formula & symmetry & system & functional & result \\
\hline
TiVFe$_2$ & P4/mmm, #123 & uniaxial strain ε = +1.2% along [001] & GGA-PBEsol & lattice parameter a 2.853 angstrom; c 5.859 angstrom; theoretical density 7.327 g cm⁻³; average nearest-neighbor distance 2.475 angstrom; d$_{min}$(Ti–first shell) 2.532 angstrom; longest Ti–neighbour distance in the first coordination sphere 2.532 angstrom \\
InScPI & P4mm, #99 & - & rev-vdW-DF2 & lattice parameter a 3.688 angstrom; c 8.817 angstrom; theoretical density 4.399 g cm⁻³; average nearest-neighbor distance 2.854 angstrom; d$_{min}$(I–first shell) 3.203 angstrom; longest I–neighbour distance in the first coordination sphere 3.203 angstrom \\
Sn$_2$PtS$_5$Se & P3m1, #156 & uniaxial strain ε = -1% along [0001] & PBE+D3(BJ) & lattice parameter a 3.664 angstrom; c 16.26 angstrom; theoretical density 5.901 g cm⁻³; average nearest-neighbor distance 2.536 angstrom; d$_{min}$(Sn–first shell) 2.577 angstrom; longest Sn–neighbour distance in the first coordination sphere 2.675 angstrom \\
CdPTe$_3$ & C2/m, #12 & - & PBE+D3(BJ) & lattice parameter a 6.986 angstrom; unit-cell edge length b 12.10 angstrom; c 7.431 angstrom; theoretical density 5.838 g cm⁻³; average nearest-neighbor distance 2.529 angstrom; β (conventional cell) 107.6 ° \\